PBEsol gives a freestanding sheet of BiSbSe₃ (biaxially strained in plane by +2.25%) a lowest optical-branch frequency at the BZ center (negative for an imaginary mode) of 45.49 cm-1.

PBEsol gives Be₁₂V (space group I4/mmm) a net magnetization of 0.0 μB/atom.